| compound | space group | case | theory | remark | result |
|---|---|---|---|---|---|
| La2Rh3Al | R-3m | - | WC | - | formation energy -0.84 eV/atom |
| Bi3InS6 | R3m | external pressure of 0.5 GPa | LDA | - | volume 23.5 Å³/atom |
| V3Pt5 | P4/mmm | - | r²SCAN | - | formation energy -0.59 eV/atom |
| Ni2TaAl | P4/mmm | - | PET-OMat-S (machine-learned potential) | - | lowest optical phonon at the zone centre (negative if imaginary) 133.6 cm⁻¹ |
| Ti3Pd2PtGe2Si | Amm2 | +2% strain applied along the [001] axis | r²SCAN | - | density of states within about 0.2 eV of the Fermi level 0.461 states/eV per atom; energy relative to the unstrained cell 3.308 meV/atom; uniaxial stress, positive in tension 3.514 GPa |
| MgCdS2 | Amm2 | - | r2SCAN-L | doubtful | hole mass (harmonic mean over directions) 1.108 m_e |
| TlVF8 | Amm2 | - | HSE | - | computed smallest direct gap 4.191 eV; median energy of the optical transitions 8.581 eV |
| Rb2PtBrCl2I | Amm2 | - | LDA | - | mean electron effective mass 0.67 m_e |